DFT results

[PBEsol ΔSCF on HSE06 geometries] amorphous HfO2 on amorphous Al2O3, Al atom (bonded to 3 O at 1.81 to 1.86 Å and 1 Hf at 2.99 Å; 1.6 Å from the defect's centre; 0.2 Å into the amorphous HfO2 from the interface) at an O vacancy (charge -1; spin moment 1 μB; 1.7 Å into the amorphous HfO2 from the interface) in a stack (remark: atoms' shifts narrowly missed their lab check; one small model of the interface; includes a wider rearrangement of the stack; the frozen core made Al's shifts 12% off in test molecules): initial-state term of ΔE_B(Al 2p) relative to the same atom in the defect-free model = -0.94 eV, final-state contribution to the Al 2p core-level shift relative to the same atom without the defect = -0.72 eV
[r2SCAN ΔSCF] alpha-Al2O3 (space group R-3c), Sb on Al's site, charge -2, atom: Al with 6 O at 1.88 to 2.21 Å, 2.7 Å from the defect (remark: such values missed their lab check, which had only other elements): Al 2p initial-state CLS vs. defect-free bulk = -0.45 eV
[PBEsol ΔSCF on HSE06 geometries] Al2O3 on (0001) Al0.25Ga0.75N, Al atom (bonded to 4 O at 1.71 to 1.81 Å; 2.5 Å from the defect's centre; 4.2 Å into the amorphous Al2O3 from the interface at the N face (000-1) of Al0.25Ga0.75N) at an O vacancy (charge +1; spin moment 1 μB; 3.2 Å into the amorphous Al2O3 from the interface at the N face (000-1) of Al0.25Ga0.75N) in a stack (remark: atoms' shifts narrowly missed their lab check; one small model of the interface; the glass has partly ordered; the frozen core made Al's shifts 12% off in test molecules; includes this model's interface dipole): initial-state part of ΔE_B(Al 2p) w.r.t. the mean E_B of interior sites in Al0.25Ga0.75N with the defect absent = 1.01 eV, Al 2p CLS, final-state term (zero at the mean line inside defect-free Al0.25Ga0.75N) = 0.52 eV
[PBEsol ΔSCF on HSE06 geometries] amorphous Al2O3 film on amorphous In3GaZn2O8, Al atom (bonded to 4 O at 1.74 to 1.82 Å; 4.8 Å from the defect's centre; 0.3 Å into the amorphous In3GaZn2O8 from the interface) at an O vacancy with added NH (charge +3; spin moment 1 μB; 1.0 Å into the amorphous In3GaZn2O8 from the interface) in a stack (remark: atoms' shifts narrowly missed their lab check; one small model of the interface; includes a wider rearrangement of the stack; atoms move off their sites; the frozen core made Al's shifts 12% off in test molecules; includes this model's interface dipole): Al 2p binding energy shift due to initial-state effects, relative to the line averaged over the interior of the amorphous Al2O3 before the defect is introduced = 0.23 eV, final-state relaxation component of the aluminum 2p photoemission shift from the average line inside the amorphous Al2O3 before the defect is introduced = -0.14 eV
[r2SCAN ΔSCF] diamond cubic Si, Al_Si–V_Si center, charge +1, atom: Al with 6 Si at 2.77 to 2.83 Å, part of the defect (remark: such values missed their lab check, which had only other elements; HSE06 may give another structure; one k-point can split like atoms by about 0.3 eV): initial-state contribution to the Al 2p core-level shift relative to substitutional Al on the Si site in charge state -1 = 2.32 eV